Calculated properties

Task: estimate the r²SCAN+rVV10 result for an Al atom (bonded to 3 Cl, and to O of the surface) of intact adsorbed AlCl3 on bare anatase TiO2(101) (coverage 0.86 per nm²).
Answer: smallest bonded Al–Cl distance 2.09 angstrom, maximum Al–Cl bond length 2.19 angstrom, r(Al_ads–O_surf) 1.77 angstrom and vertical position with respect to the top non-H surface atom prior to adsorption 1.6 angstrom